Q: What does DFT-PBE give for a (11-20) film of GaAlP$_2$ (t$_{film}$ ≈ 8 Å, surface ∥ parent {110}_cubic, outermost P → As)?
A: The ionization potential (IP) is 5.2 eV.

Q: What does GFN1-xTB (tight binding) give for SiGe$_3$C$_4$ [P$\bar{4}$3m, #215]?
A: The transverse sound velocity v$_t$ of the polycrystalline aggregate is 4.792 km/s and the Debye temperature from elastic wave velocities is 688.6 K.

Task: estimate the r2SCAN+rVV10 result for O substituting for N in willemite-II Si$_3$N$_4$ (on 1 of 16 sublattice sites) (remark: doubtful: it includes the strain energy of another functional's geometry).
Answer: energy of substitution 1.3 eV

Task: estimate the DFT-PBE result for Fe substituting for B in In$_2$BPAs$_2$ [I$\bar{4}$m2, #119] (on 1 of 5 sublattice sites).
Answer: energy of substitution -1.3 eV